{"compound": "Al3 Bi1 Te3", "space_group": "Cm, no. 8", "system": "(20-1) facet", "method": "r2SCAN+rVV10", "remark": "may be polar", "surface energy [J m-2]": 0.59}
{"compound": "Au1 La1 O4 Ru1", "space_group": "Pbam, no. 55", "method": "r²SCAN", "net spin moment [μB per atom]": 0.00}
{"compound": "F1 Nb1 O4 Se1", "space_group": "Pmm2, no. 25", "method": "r2SCAN+rVV10", "cell volume per atom [Å3/atom]": 14.6}
{"compound": "In3 Y5", "space_group": "P63/mcm, no. 193", "method": "r²SCAN", "ΔHf [eV per atom]": -0.54}
{"compound": "Sc3S4", "space_group": "C2/m", "method": "r²SCAN", "crystallographic density Dx [g/cc]": 3.10, "decomposition energy (negative if stable) [meV atom⁻¹]": -12, "crystal binding energy relative to isolated atoms [eV per atom]": 5.63, "DOS(EF) [per eV per atom]": 0.30}
{"compound": "Al3 Ga4 H4 K8 Mn1 O20", "space_group": "P1, no. 1", "method": "r²SCAN", "crystallographic density Dx [g/cc]": 3.10, "decomposition energy (negative if stable) [meV atom⁻¹]": 29, "crystal binding energy relative to isolated atoms [eV per atom]": 4.50}
{"compound": "Cu1 Fe1 Nb1 O6", "space_group": "P42nm, no. 102", "method": "r2SCAN+U", "crystallographic density Dx [g/cc]": 5.41, "decomposition energy (negative if stable) [meV atom⁻¹]": 143, "DOS(EF) [per eV per atom]": 0.14}
{"compound": "Pt1 Sb2 Si1", "space_group": "P21/c, no. 14", "method": "r²SCAN", "ΔHf [eV per atom]": -0.35}
{"compound": "ScTiRuO6", "space_group": "P312", "method": "r2SCAN+U", "cell volume per atom [Å3/atom]": 11.1}
{"compound": "In3 S4 Sb1", "space_group": "Pnma, no. 62", "method": "r2SCAN+rVV10", "ΔHf [eV per atom]": -0.65}
{"compound": "B1 BaSe", "system": "non-spin-polarized", "method": "r²SCAN", "ΔHf [eV per atom]": -2.39, "measured": "BaSe (Fm-3m): formation enthalpy = -89 kcal/mol (298.15 K)"}
{"compound": "Si2 Ti1 W3", "space_group": "Fdd2, no. 43", "method": "r²SCAN", "ΔHf [eV per atom]": -0.34}
{"compound": "Ge1 O5 Si1 Zn1", "space_group": "Pnnm, no. 58", "method": "r²SCAN", "ΔHf [eV per atom]": -2.09}
{"compound": "Mn3Al10", "space_group": "P63/mmc", "method": "r²SCAN", "magnetization μ_0M (r2SCAN) [T]": 0.00}
{"compound": "F8 Se1 Ti1", "space_group": "P41, no. 76", "method": "r2SCAN+rVV10", "cell volume per atom [Å3/atom]": 16.2}
{"compound": "C1 Eu1 Ni3 Sm4", "space_group": "Pmmm, no. 47", "method": "r²SCAN", "ΔHf [eV per atom]": -0.20}
{"compound": "As1 Ba1 Fe3 O7", "space_group": "R-3m, no. 166", "method": "r2SCAN+U", "energy gain of the lowest magnetic state found (collinear or noncollinear) over the trial's own order [meV per magnetic atom]": 20.0, "stabilisation energy of non-collinear magnetic order at fixed crystal structure [meV per magnetic atom]": 24.5, "angle between the nearest non-collinear spins [degrees]": 120, "energy gain of noncollinear order over the lowest collinear state [meV per magnetic atom]": 20.0, "stabilisation energy of non-coplanar magnetic order with respect to the lowest-energy planar or collinear order [meV per magnetic atom]": 0.0, "ΔE = E(FM) − E(lowest order, noncollinear included) [meV per magnetic atom]": 221}
{"compound": "Hf2 Ni1 O6", "space_group": "P321, no. 150", "method": "r2SCAN+U", "net spin moment [μB per atom]": 0.00}
{"compound": "Co1 In2 Pr1", "space_group": "Cmmm, no. 65", "method": "r²SCAN", "G-modulus [GPa]": 30, "Young's modulus (Y) [GPa]": 78}
{"compound": "Fe1 Ir1 Mn3 Pd3", "space_group": "P4mm, no. 99", "method": "r²SCAN", "incompressibility [GPa]": 157}
{"compound": "Co2 Ni1 S6", "space_group": "Pbca, no. 61", "method": "r²SCAN", "crystallographic density Dx [g/cc]": 4.70, "decomposition energy (negative if stable) [meV atom⁻¹]": 8, "crystal binding energy relative to isolated atoms [eV per atom]": 3.98, "DOS(EF) [per eV per atom]": 0.23}
{"compound": "Cd1 Ga2 O2", "space_group": "Pbca, no. 61", "method": "r²SCAN", "ΔHf [eV per atom]": -1.27}
{"compound": "Ca3 Mo1 O5", "space_group": "C2/m, no. 12", "method": "HSE06", "cell volume per atom [Å3/atom]": 13.3}
{"compound": "Co3RuRh2", "space_group": "R32", "method": "r²SCAN", "crystallographic density Dx [g/cc]": 10.61, "crystal binding energy relative to isolated atoms [eV per atom]": 5.12, "DOS(EF) [per eV per atom]": 0.693}
{"compound": "La3 Mn2 N4 P1", "space_group": "P4/mmm, no. 123", "method": "r²SCAN", "maximum magnetic moment on an individual atom [μ_B]": 2.88, "magnetization [T]": 0.00, "magnitude of the spin polarization at the Fermi level [%]": 0.00, "lowest energy among non-FM spin configurations, referenced to FM [meV per magnetic atom]": -319}
{"compound": "As6 Co6 Mg4 Pd1", "space_group": "Im-3m, no. 229", "method": "r2SCAN+rVV10", "incompressibility [GPa]": 124}
{"compound": "In4Os3TcO14", "space_group": "R-3m", "method": "r²SCAN", "crystallographic density Dx [g/cc]": 8.85, "decomposition energy (negative if stable) [meV atom⁻¹]": 44, "crystal binding energy relative to isolated atoms [eV per atom]": 5.09}
{"compound": "Li2FeO3", "space_group": "Cmc21", "method": "r2SCAN+U", "maximum magnetic moment on an individual atom [μ_B]": 3.10, "magnetization [T]": 0.00, "lowest energy among non-FM spin configurations, referenced to FM [meV per magnetic atom]": -111}
{"compound": "NdCu2O4", "space_group": "C2/c", "method": "r2SCANh", "remark": "4f levels left out", "calculated energy gap [eV]": 1.54}
{"compound": "C1 Ca1 Cl1 Sc1", "space_group": "P63mc, no. 186", "system": "(10-10) facet", "method": "r²SCAN", "ionization potential [eV]": 3.07}
{"compound": "SrCu3SbO5", "space_group": "P21", "method": "r²SCAN", "crystallographic density Dx [g/cc]": 5.75, "decomposition energy (negative if stable) [meV atom⁻¹]": 80, "crystal binding energy relative to isolated atoms [eV per atom]": 4.46}
{"compound": "Ga1 O1", "space_group": "Pnnm, no. 58", "system": "non-spin-polarized", "method": "r2SCAN+U", "ΔHf [eV per atom]": -1.81}